{"compound": "ordered InAs0.5P0.5", "space_group": "P-4m2", "system": "under biaxial strain of -1.2% in the (001) plane", "method": "PBEsol", "ε⊥ (normal to the (001) plane) [%]": 1.318}
{"compound": "tungsten(VI) oxide", "space_group": "P-421m", "system": "under biaxial strain of -0.75% in the (001) plane", "method": "PBE", "ε⊥ (normal to the (001) plane) [%]": 1.090}